Simulation summary

Formula & Space group & Functional & Result \\
\hline
AgAuGa2S4 & #82 & r²SCAN & number of 4p electrons per gallium atom in filled states 1.7; number of 3p electrons per sulfur atom in filled states 4.7; sulfur 3p band centre (filled states only, valence band top at zero) -3.62 eV \\
RbLa2Br6 & C2/m & r2SCAN+rVV10 & calculated electronic band gap 0.48 eV \\